- zinc-blende indium arsenide (F-43m), Ta interstitial (Ta_i): r2SCAN+rVV10 with HSE06 band edges (remark: a lower state may be missing; this method missed its lab check) highest stable charge 4 e, lowest stable charge 0.00 e
- h-boron nitride (P63/mmc), Cl interstitial (Cl_i): r2SCAN+rVV10 with HSE06 band edges (remark: a lower state may be missing) highest stable charge 1 e, lowest stable charge -1 e
- zinc-blende boron phosphide, Li interstitial (Li_i): HSE06 hybrid DFT (remark: a lower state may be missing; this method missed its lab check) highest stable charge 1 e, lowest stable charge 0.00 e
- wurtzite BeO (P63mc), Co on Be's site: HSE06 hybrid DFT (remark: this method missed its lab check) highest stable charge 1 e, lowest stable charge -3 e
- alpha-AlF3 (R-3c), Si on F's site: DD-RSH-CAM (remark: a further charge may be stable) highest stable charge 3 e, lowest stable charge -3 e
- wurtzite aluminum nitride, Ru interstitial (Ru_i): DD-RSH-CAM (remark: a lower state may be missing; this method missed its lab check) highest stable charge 3 e, lowest stable charge -2 e
- wurtzite cadmium selenide, Cu atom occupying a Cd lattice site (Cu_Cd): HSE06 hybrid DFT (remark: a further charge may be stable; this method missed its lab check) highest stable charge 0.00 e, lowest stable charge -1 e
- wurtzite gallium nitride, Ni atom occupying a Ga lattice site (Ni_Ga): HSE06 hybrid DFT (remark: this method missed its lab check) highest stable charge 0.00 e, lowest stable charge -1 e
- cuprous oxide (Pn-3m), Ge atom occupying a Cu lattice site (Ge_Cu): HSE06 hybrid DFT (remark: a further charge may be stable) highest stable charge 1 e, lowest stable charge -1 e
- zinc orthostannate (P4122), H atom occupying an O lattice site (H_O), Wyckoff site 8d, coordinated by 3 Zn and 1 Sn at an average distance of 2.04 Å: DD-RSH-CAM (remark: a further charge may be stable; this method missed its lab check) highest stable charge 1 e, lowest stable charge 0.00 e
- 2H-molybdenum disulfide, In atom occupying a Mo lattice site (In_Mo): r2SCAN+rVV10 with HSE06 band edges (remark: a lower state may be missing; this method missed its lab check) highest stable charge 0.00 e
- zinc-blende gallium phosphide, As atom occupying a Ga lattice site (As_Ga): HSE06 hybrid DFT highest stable charge 2 e
- α-GeSe (Pnma), Br on Se's site: HSE06 hybrid DFT (remark: a charge may not be stable; a further charge may be stable; this method missed its lab check) highest stable charge 1 e, lowest stable charge -1 e
- YAG (YAG) (Ia-3d), Ga atom occupying an Y lattice site (Ga_Y): r2SCAN with HSE06 band edges (remark: a further charge may be stable) highest stable charge 1 e, lowest stable charge -2 e
- 4H-silicon carbide, vanadium atom occupying a Si lattice site, 2a site, CN = 4 (C), d_avg = 1.88 Å: HSE06 hybrid DFT (remark: this method missed its lab check) highest stable charge 1 e, lowest stable charge -1 e
- fluorite ceria, C atom occupying a Ce lattice site (C_Ce): DD-RSH-CAM (remark: a further charge may be stable) highest stable charge 4 e
- hafnon (hafnium silicate), F interstitial (F_i): r2SCAN with HSE06 band edges (remark: a lower state may be missing; a further charge may be stable) highest stable charge 1 e, lowest stable charge -1 e
- Re on W's site beside O on Se's site in free-standing monolayer 2H-WSe2: HSE06 hybrid DFT (remark: a charge is only barely stable) highest stable charge 1 e, lowest stable charge -1 e
- zinc-blende indium phosphide, Mo atom occupying an In lattice site (Mo_In): HSE06 hybrid DFT highest stable charge 1 e, lowest stable charge 0.00 e
- cubic aluminum phosphide, Ru interstitial (Ru_i): HSE06 hybrid DFT (remark: a lower state may be missing; a further charge may be stable; this method missed its lab check) highest stable charge 2 e
- monoclinic gallium oxide, Si atom occupying an O lattice site (Si_O), at the 4i position with 3 Ga nearest neighbours at 1.87 Å on average: DD-RSH-CAM (remark: a lower state may be missing; a further charge may be stable) highest stable charge 4 e, lowest stable charge 0.00 e
- CaF2 (Fm-3m), B on Ca's site: r2SCAN with HSE06 band edges (remark: a further charge may be stable; this method missed its lab check) highest stable charge 1 e, lowest stable charge -3 e
- zinc-blende ZnSe (F-43m), As interstitial (As_i): r2SCAN with HSE06 band edges (remark: a lower state may be missing; the guest may have taken a host atom's site; a charge may not be stable; a further charge may be stable) highest stable charge 3 e
- tetragonal perovskite lead titanate, Cu interstitial (Cu_i): HSE06 hybrid DFT (remark: a lower state may be missing; a charge may not be stable; a further charge may be stable; this method missed its lab check) highest stable charge 3 e
- zinc-blende aluminum antimonide, Zn atom occupying an Al lattice site (Zn_Al): r2SCAN+rVV10 with HSE06 band edges (remark: this method missed its lab check) highest stable charge 0.00 e, lowest stable charge -1 e
- rutile TiO2 (P42/mnm), Ag on Ti's site: r2SCAN with HSE06 band edges highest stable charge 1 e, lowest stable charge -3 e
- hexagonal La2O3 (P-3m1), B on O's site, on the 1a site with 6 La + 6 O neighbours at a mean 2.94 Å: DD-RSH-CAM (remark: a further charge may be stable) highest stable charge 5 e, lowest stable charge -3 e
- trigonal yttrium oxyfluoride, Hf atom occupying an Y lattice site (Hf_Y): HSE06 hybrid DFT (remark: this method missed its lab check) highest stable charge 1 e
- rutile tin dioxide, P atom occupying a Sn lattice site (P_Sn): DD-RSH-CAM (remark: a further charge may be stable; this method missed its lab check) highest stable charge 1 e, lowest stable charge 0.00 e
- cubic yttrium oxide (Ia-3), Pd interstitial (Pd_i): DD-RSH-CAM (remark: a further charge may be stable; a lower state may be missing; this method missed its lab check) highest stable charge 4 e
- cubic zinc telluride, Cu interstitial (Cu_i): r2SCAN+rVV10 with HSE06 band edges (remark: a lower state may be missing; a further charge may be stable) highest stable charge 1 e
- zinc-blende GeSi (F-43m), Rh on Ge's site: DD-RSH-CAM highest stable charge 1 e, lowest stable charge -1 e